Task: estimate the PET-OMAD-S+D3(BJ) (machine-learned potential) result for In2P2S2Te5Se in P1, No. 1.
Answer: K0 27 GPa

Task: estimate the HSE06 result for Ba2LaZrO6 in C2/m, No. 12 (under 12 GPa).
Answer: calculated band-gap energy 0.00 eV

Q: What does r²SCAN give for Li3PSe4 in Pmn21?
A: The a-axis lattice constant is 8.185 Å, the b-axis lattice constant is 6.920 Å, the c is 6.550 Å, the density is 3.291 g/cm³, the average nearest-neighbour interatomic distance is 2.327 Å and the shortest P nearest-neighbour distance is 2.209 Å.

Q: What does PBEsol give for MgHgS2 in P-4m2, No. 115 ([100] axis strained uniaxially by -3%)?
A: The volume per atom is 23.7 Å^3/atom.